{"compound": "otherwise H-covered Si(001)-2×1", "system": "band of the bend of SiH bonded to Cl and two Si (the higher in wavenumber of 2 such; one mode per cell) at the reacting site before the step Cl* + H* → HCl(g) (with both atoms from the first of two neighbouring top atoms that aren't dimerised (SiH-Cl and GeH-H); each site atom also has an outer H), 2.4 nm² cell", "method": "DFT (PBEsol)", "harm. freq. [cm^-1]": 714}
{"compound": "a-SiO2 with OSi(CH3)3 and OH surface densities of 2.1 and 2.1 nm⁻²", "system": "band of the bend of OH bonded to Si (mixed with the motion of the slab's own bonds; Si-O stretch of OH bonded to Si; one mode per cell), 1.5 nm² cell", "method": "rev-vdW-DF2", "remark": "such values missed their lab check in r2SCAN+rVV10; one small patch, and a learned potential made the glass", "harm. freq. [cm^-1]": 967}